Formula	Symmetry	Case	Functional	Remark	Result
VTiC	I4<sub>1</sub>md, #109	(110) slab, film 8.5 angstroms in thickness	vdW-DF-cx	-	calculated VBM–CBM gap 0.0 eV
CuAuYMg	F-43m, #216	(110) slab, film 4.7 angstroms in thickness	GGA-PBEsol	-	electron work function 3.3 eV
MgZn2SeTe2	P3m1	I substituting for Te (next to 3 Mg and 1 Zn), 1 in 18	r²SCAN+D4	-	substitutional energy 0.6 eV
SnTaSSe<sub>3</sub>	Pm, #6	freestanding sheet, 2L	r²SCAN+D3(BJ)	doubtful	electron work function 5.3 eV
Ga<sub>2</sub>CuPt<sub>4</sub>La	R-3m, #166	-	PET-OMat-S (machine-learned potential)	-	formation energy per atom -0.7 eV atom⁻¹
MgCa<sub>3</sub>O<sub>4</sub>	Pmmm, #47	N replacing O (NO) (site 2 of 3), site fraction 1/16	r²SCAN	-	total spin moment per cell 1 Bohr magnetons
Sn2PtS4Se2	-	neutral S vacancy (site 2 of 4) in a sheet, 27-atom cell	SCAN+rVV10	-	calculated max. energy gap near E<sub>F</sub> 0.748 eV; calculated HOMO-LUMO energy gap ΔE<sub>HL</sub> 0.748 eV
AuYBaTe<sub>3</sub>	Cmcm, #63	-	GGA-PBEsol	-	atomic volume 31 Å3/atom
Cs3AgO	P63/mmc	-	HSE06	-	C<sub>44</sub> 1.19 GPa; Voigt-Reuss-Hill Poisson ratio ν<sub>VRH</sub> 0.282; speed of sound (longitudinal, polycrystalline) 1.549 km s⁻¹; isotropic aggregate V<sub>S</sub> 0.853 km s⁻¹; Debye temperature derived from elastic moduli 79.96 K
Cr<sub>3</sub>Mo<sub>4</sub>	I4/mmm, #139	(100) slab, film 7.5 angstroms in thickness	r²SCAN+rVV10	-	electron work function 4.1 eV
LaVO4	P21/c	Ru substituting for V, 1 in 4	optB88-vdW	-	total spin moment per cell 1 Bohr magnetons; maximum site-projected spin moment 0.580 Bohr magnetons
PtIn2	Fm-3m	(311) surface, 5.8 Å film	N12	-	electron work function 4.0 eV
RbKCaH4	I4mm	(100) surface, 6.6 Å film	HSE12s	-	E<sub>vac</sub> − E<sub>VBM</sub> 4.6 eV
AgScSrTe<sub>3</sub>	P2<sub>1</sub>/m, #11	Cd replacing Ag (CdAg), site fraction 1/4	HSE06	-	substitutional energy 0.7 eV
SnBa<sub>4</sub>F<sub>10</sub>	I4/m, #87	(101) slab, film 10.3 angstroms in thickness	GGA-PBEsol	-	E<sub>vac</sub> − E<sub>VBM</sub> 5.0 eV
ZnO (zinc oxide)	R3m, #160	neutral Zn-site vacancy (VZn) (site 2 of 3), 24-atom supercell, O-rich conditions	r²SCAN+D3(BJ)	-	formation energy 2.9 eV
BaZrO<sub>3</sub> (barium zirconate)	I4/mcm, #140	Y replacing Ba (YBa), site fraction 1/8	r²SCAN	doubtful: the result may have an error that comes from the set-up or the analysis	average nearest-neighbor distance at the 12-coordinate dopant site 2.882 Å
AgIn4	I4/m	(110) surface, 4.9 Å film	HSE06	-	electron work function 4.3 eV
double perovskite NbAlCa<sub>2</sub>O<sub>6</sub>	-	-	HSE06	-	shortest interatomic contact 1.908 Å
Sn<sub>2</sub>Ti<sub>2</sub>Sc<sub>2</sub>N	I4/mmm, #139	(001) slab, film 7.4 angstroms in thickness	r²SCAN	-	electron work function 3.6 eV
CuMgP	F-43m, #216	-	r²SCAN	-	formation energy per atom -0.5 eV atom⁻¹
ScNi2Sb	P63/mmc	-	r²SCAN+rVV10	-	formation energy per atom -0.6 eV atom⁻¹
Co<sub>3</sub>Pt	Fmmm, #69	-	r²SCAN	-	atomic volume 12 Å3/atom
AlV<sub>3</sub>	Pm-3n, #223	Mo replacing Al (Mo<sub>Al</sub>), site fraction 1/8	r²SCAN	-	substitutional energy 0.4 eV
Mn<sub>2</sub>La<sub>3</sub>N<sub>5</sub>	Immm, #71	(100) slab, film 5.4 angstroms in thickness	GGA-PBEsol	not the ground state	average nearest-neighbor distance ⟨d<sub>NN</sub>⟩ 2.048 Å; shortest interatomic contact 1.859 Å
Al<sub>2</sub>Te<sub>5</sub>	C2/m, #12	-	HSE06+D3	-	average layer-to-layer distance 6.931 Å
GaIn<sub>2</sub>P<sub>2</sub>Sb	I-4m2, #119	(100) slab, film 8.4 angstroms in thickness	LDA	doubtful: it includes the strain energy of another functional's geometry	surface energy 0.6 J m-2
BaCaAs2	P-6m2	(11-20) surface, 11.8 Å film	TASK	-	E<sub>vac</sub> − E<sub>VBM</sub> 2.4 eV
MnFe2Pt2Ni	P4/mmm	-	SevenNet-0 (machine-learned potential)	not the ground state; without LO-TO splitting	highest-frequency Γ mode without LO–TO splitting 324 cm-1
YMn2GeSi	I4mm	(100) surface, 7.7 Å film	HSE06	-	calculated VBM–CBM gap 0.0 eV
Ba<sub>8</sub>Te<sub>2</sub>SeSI<sub>4</sub>	Immm, #71	-	r²SCAN	-	average distance from Se to its 6 nearest neighbors 3.341 Å
RhTaBaO<sub>6</sub>	P312, #149	(11-20) slab, film 7.9 angstroms in thickness	HSE06	-	magnetic moment 0.1 μB per atom